formula & space group & case & functional & remark & result & experimental value \\
\hline
ScLuS$_2$Br$_2$ & - & selenium-for-bromine substitution (next to 2 Lu) in a sheet, 1 in 12 & r²SCAN+D3(BJ) & doubtful: it includes the strain energy of another functional's geometry & substitution energy 2.66 eV & - \\
Zn$_2$Cd$_3$S$_2$Te$_3$ & No. 8 & neutral hydrogen at an interstitial site, 30-atom cell & DFT-LDA & doubtful: the moment doesn't fit the electron count, so bands are partly filled on this k-mesh & total magnetization of the cell 0.778 Bohr magnetons; maximum spin magnetic moment on a single atom 0.363 Bohr magnetons & - \\
alpha′-InAg$_3$ & No. 221 & yttrium-for-silver substitution, 1 in 24 & hybrid DFT (HSE06) & doubtful & substitution energy -0.73 eV & - \\
InSnRbCl$_6$ & No. 149 & (11$\bar{2}$0)-oriented surface, 3.5 Å film & HISS & - & theoretical band gap 4.29 eV & - \\
Mg2GeSiN4 & Pmn21 & (110) surface, 8.4 Å film & OFR2 & - & conduction band minimum below the vacuum level 2.58 eV & - \\
SnSi$_3$C$_2$Ge$_2$ & No. 156 & - & DFT (PBEsol) & - & bulk modulus K 105 GPa & - \\
HgCu$_2$SiSeTe$_3$ & No. 8 & (010)-oriented surface, 8.5 Å film & hybrid DFT (HSE06) & doubtful: the cells may differ in a second way, such as a distortion that only some of them made, so their differences needn't come from the stated change & γ$_{surf}$ 0.35 J/m² & - \\
Zn$_2$Mg$_3$Sr$_4$ & No. 12 & (110)-oriented surface, 8.5 Å film & r²SCAN+rVV10 & - & γ$_{surf}$ 0.75 J/m² & - \\
CuAuRb$_2$Te$_2$ & - & thin film exposing the (100) face, about 8 Å thick (on the ordered crystal's own axes), with Cs for the outermost Rb & HISS & - & theoretical band gap 2.36 eV & - \\
Ta5W4Pt & P4/mmm & (101) surface, 12.7 Å film & DFT (PBEsol) & - & density of states N(E) averaged over approximately E$_F$ ± 0.2 eV 0.796 states/eV per atom & - \\
Sr2Cu & I4/mcm & Mn substituting for Cu, 1 in 8 & optB86b-vdW & doubtful: it includes the strain energy of another functional's geometry & substitution energy 1.47 eV & - \\
aragonite (calcium carbonate) & - & (001)-oriented surface, 15.9 Å film & MS-PBEl & doubtful: it includes the strain energy of another functional's geometry & γ$_{surf}$ 0.58 J/m² & CaCO3 (R-3c): surface energy = 0.23 J/m² (single crystal, 298 K) \\